| compound | system | functional | remark | assigned motion's contribution to the vibrational band [%] |
|---|---|---|---|---|
| Si(100)-(2×1) with the dangling bond of each dimer atom saturated by H | band of the rock of CH3 bonded to Si (mixed with the antisymmetric Si-C stretch of CH3 bonded to Si; the 3rd highest in wavenumber of 3 such; 3 modes per cell) at the reacting site after the step Si-H* + SiMe3(NMe2) → Si-SiMe3* + HNMe2, 1.2 nm² per periodic cell | r2SCAN+rVV10 | the product may have lower forms | 67 |